interstitial H in amorphous In-W oxide (In:W = 5:1), 165-atom sample no. 3, Fermi level at the conduction band minimum, against ½H2 by HISS (remark: a learned potential made the glass; the activation energy is too high, to judge by measurements on In-Ga-Zn oxides) → formation plus migration energy for long-range diffusion, from the lowest-energy site, charge state +1 0.97 eV
the aqueous cleavage of the Si-N bond of SiF3-N(SiH3)2 (a cluster model of silicon nitride) by water, 6 further explicit waters, in pure water, associative path by ωB97M-V/C-PCM//B3LYP-D4 (remark: this method missed its lab check; the vibrations don't confirm a saddle) → first transition-state free energy referenced to the reactants at infinite separation (silicon–oxygen bond formation, 25 °C) 36.3 kJ/mol
LaAlO3 glass, reaction La-O + H2 → La-H + H-O of one molecule with one La-O bond, reaction at the bond whose TS lies lowest of those examined by PBE0-D3(BJ) on r2SCAN+rVV10 geometries (remark: barely checked against measurements; a learned potential made the glass; probably about 0.2 eV too low, to judge by coupled cluster on molecules; the search is unsure in glasses with a metal; the attacked bond doesn't fully break) → transition-state energy above the molecule's lowest state beside the bond 0.29 eV
Nb at the Σ5 (210)[001] symmetric tilt grain boundary in fcc Rh, one solute atom per 0.81 nm² by RPBE (remark: the same calculation in r2SCAN missed its lab check) → impurity segregation energy from substitutional solution in bulk rhodium, energetically most favourable site (negative if bound) -0.09 eV
a shorted capacitor of polar (Pca21) Hf0.5Zr0.5O2 (111) between Rh(111) electrodes, 6 cation planes thick, ordered alloy, fcc Rh strained to fit the film, abrupt single-domain model, polarization counted from cubic fluorite, with 1/2 O removed and 1/2 N added for each outermost cation at its top interface, polarized toward the top interface by r2SCAN+rVV10 (remark: not checked against measurements) → normal component of the zero-field polarization for the geometry of the film's central layers, measured from centrosymmetric cubic fluorite 29.4 μC cm⁻², electric displacement D at the film center 28.5 μC cm⁻², out-of-plane strain ε33 at the film's midplane (reference: bulk at the same in-plane lattice) 0.1 %, mean out-of-plane polar cation–anion displacement δz in the bulk crystal 0.17 Å
β-Si3N4(0001) surface with 6.0 NH2/nm² and 6.0 NH/nm², reaction N-H* + V(NMe2)4 → N-V(NMe2)3* + HNMe2 (first ligand exchange), surface supercell of 1.50 nm² by ωB97M-V//r2SCAN+rVV10 (remark: r2SCAN+rVV10 missed its lab check on barriers; includes a rearrangement after desorption) → ΔE‡_overall, largest rise from any state to a subsequent one, desorption step included 1.53 eV
Ru2Al3 (I4/mmm), He bound to the Al vacancy, lowest inequivalent Al site, He next to 9 Al and 5 Ru, vacancy formation included, He chemical potential from He gas, removed Al from the pure element by RPBE on rescaled r2SCAN geometries (remark: not checked against measurements) → solution energy E_sol excluding zero-point energy 4.63 eV, solution energy with zero-point vibrational energy (ZPVE) evaluated at the r2SCAN level 4.72 eV
Ru substituting for Ni at the coincidence interface of Si-terminated NiSi2(111) with O-terminated α-quartz SiO2(0001), one solute atom per 0.88 nm², matched at 7:4 surface cells, rotated by 19.1°, SiO2 strained by 2.4% and 2.4% by RPBE (remark: the same calculation in r2SCAN missed its lab check; an idealized interface, with no sites tried inside the SiO2; the partner has distorted; the conductor would break within itself first; the bare oxygen-rich face may have a lower form) → Rice-Wang ΔW_sep per solute, solute retained on the cleaved NiSi2 surface (< 0 embrittling) 0.13 eV